Crystal, System, Theory, Remark, Result
Bi_4 cluster on the clean AlN(10-10) surface, most stable flat-lying geometry, r2SCAN+rVV10, -, "minimum Bi–Bi distance within the cluster 3.05 angstrom; shortest interatomic distance to N in the surface 2.28 angstrom; net atomic charge summed over the cluster, Bader method -0.34 e; total Hirshfeld spin moment of the cluster 0.0 Bohr magnetons; E_adh, frozen free-cluster reference (positive = bound) 6.64 eV"
Bi_5/α-Al2O3(0001) (clean surface), most stable flat-lying geometry, r2SCAN+rVV10, the flat form isn't level, "minimum Bi–Bi distance within the cluster 2.93 angstrom; shortest interatomic distance to O in the surface 2.31 angstrom; net atomic charge summed over the cluster, Bader method 0.10 e; total Hirshfeld spin moment of the cluster 0.9 Bohr magnetons; E_adh, frozen free-cluster reference (positive = bound) 3.12 eV"
"a 2-atom Bi cluster on Si(100)-(2×1), with one H on each dimer atom", lowest heaped or upright form, r2SCAN+rVV10, -, "minimum Bi–Bi distance within the cluster 2.66 angstrom; shortest interatomic distance to H in the surface 3.07 angstrom; net atomic charge summed over the cluster, Bader method 0.06 e; total Hirshfeld spin moment of the cluster 0.1 Bohr magnetons; E_adh, frozen free-cluster reference (positive = bound) 0.30 eV"
"Bi_6 on β-Mo2N-structured tetragonal W2N(001), bare surface", most stable flat-lying geometry, DFT-PBEsol, "the surface is metastable, as it has a lower form", "minimum Bi–Bi distance within the cluster 2.97 angstrom; shortest interatomic distance to W in the surface 2.92 angstrom; net atomic charge summed over the cluster, Bader method -0.65 e; total Hirshfeld spin moment of the cluster 0.0 Bohr magnetons; E_adh, frozen free-cluster reference (positive = bound) 19.58 eV"
Bi ad-cluster of 2 atoms on Cu(100), most stable flat-lying geometry, r2SCAN+rVV10, -, "minimum Bi–Bi distance within the cluster 3.07 angstrom; shortest interatomic distance to Cu in the surface 2.63 angstrom; net atomic charge summed over the cluster, Bader method 0.16 e; total Hirshfeld spin moment of the cluster 0.0 Bohr magnetons; E_adh, frozen free-cluster reference (positive = bound) 5.18 eV"
a 6-atom Bi cluster on monolayer WSe2, lowest flat-lying form, r2SCAN+rVV10, the program warned about an electronic state, "minimum Bi–Bi distance within the cluster 2.85 angstrom; shortest interatomic distance to Se in the surface 3.56 angstrom; net atomic charge summed over the cluster, Bader method 0.28 e; total Hirshfeld spin moment of the cluster 0.1 Bohr magnetons; E_adh, frozen free-cluster reference (positive = bound) 1.38 eV"
Bi ad-cluster of 3 atoms on Mo(110), lowest-energy 3D or upright configuration, r2SCAN+rVV10, -, "minimum Bi–Bi distance within the cluster 2.91 angstrom; shortest interatomic distance to Mo in the surface 2.72 angstrom; net atomic charge summed over the cluster, Bader method -0.46 e; total Hirshfeld spin moment of the cluster 0.0 Bohr magnetons; E_adh, frozen free-cluster reference (positive = bound) 5.90 eV"
Bi ad-cluster of 2 atoms on Ta(110), most stable flat-lying geometry, r2SCAN+rVV10, -, "minimum Bi–Bi distance within the cluster 3.20 angstrom; shortest interatomic distance to Ta in the surface 2.86 angstrom; net atomic charge summed over the cluster, Bader method -0.83 e; total Hirshfeld spin moment of the cluster 0.0 Bohr magnetons; E_adh, frozen free-cluster reference (positive = bound) 6.99 eV"